Simulation summary

Crystal	Space group	Method	K_0 [GPa]
Hf₅InPt₄	C2/m, No. 12	MACE-MPA-0 (machine-learned potential)	114
AsInN₂Ti₄	P6̄m2, No. 187	DFT (PBEsol)	164
AgBaSb	P6̄m2, No. 187	PET-OMAD-S (machine-learned potential)	41
S₄SnZr	I4̄, No. 82	PET-OMat-S (machine-learned potential)	9
Au₂InSb	Pmmm, No. 47	SevenNet-l3i5 (machine-learned potential)	74
AgAl₄CoNi₂	P4/mmm, No. 123	DFT (PBEsol)	159
AuCa₄Cu	I422, No. 97	PET-MAD-S 1.6 (machine-learned potential)	34
F₄InLa	C2/c, No. 15	DFT (PBEsol)	9
HfInNb₃Pt	P1, No. 1	PET-MAD-S 1.6 (machine-learned potential)	151
Al₂Ir₂NiTi₃Zn	Amm2, No. 38	DFT (PBEsol)	181
ordered ZnSe₀.₇₅Te₀.₂₅	Cm, No. 8	PET-MAD-S 1.6 (machine-learned potential)	56
ordered ZnSe₀.₂₅Te₀.₇₅	Amm2, No. 38	Stillinger-Weber (force field)	66
MgSn₈	I4/mmm, No. 139	DFT (PBEsol)	53
AlB₄N₃P₂	Imm2, No. 44	DFT (PBEsol)	204
Al₄CuRu	R3̄m, No. 166	MACE-MPA-0 (machine-learned potential)	101
Ta₂TiW₄	R3̄m, No. 166	PET-MAD-S 1.6 (machine-learned potential)	189
V3Cr	P4/mmm	PET-OMat-S (machine-learned potential)	185
GaIr₂Y₂	Immm, No. 71	DFT (PBEsol)	136
F₆Li₈S	R3̄, No. 148	DFT (PBEsol)	46
sodium zinc arsenate	I4̄, No. 82	DFT (PBEsol)	50
Fe₃Mn₄Ni	Fmm2, No. 42	DFT (PBEsol)	309
PTe₂Y₃	P3̄m1, No. 164	PET-OMat-S (machine-learned potential)	64
FeMn₂Mo₃Nb₃W₃	Imm2, No. 44	SevenNet-0 (machine-learned potential)	223
InMgYZn₂	I4̄m2, No. 119	DFT (PBEsol)	69
La₃OZn	Pm3̄m, No. 221	hybrid DFT (HSE06)	64
CdMgSe₃Zn	R3m, No. 160	DFT (PBEsol)	53
CuGa₂LiSe₄	I4̄2m, No. 121	DFT (PBEsol)	54
BaGa₂In₂Mg₄Sr	Amm2, No. 38	DFT (PBEsol)	40
IrMgRhSc	F4̄3m, No. 216	DFT (PBEsol)	157
ordered InP₀.₂₅As₀.₇₅	P3m1, No. 156	PET-OMat-S (machine-learned potential)	50
Bi₂MgTe₄	R3̄m, No. 166	SevenNet-l3i5+D3(BJ) (machine-learned potential)	37
F₆Ge₂Pb	C2/m, No. 12	PET-MAD-S 1.6 (machine-learned potential)	29